Computed values

## Ca6Si2SO (C2/m)
PBEsol results
remark: doubtful: the cell and its end members may not have kept one structure
enthalpy of mixing ΔH_mix from the Imma end members Ca3SiO and Ca3SiS: 33.66 meV atom⁻¹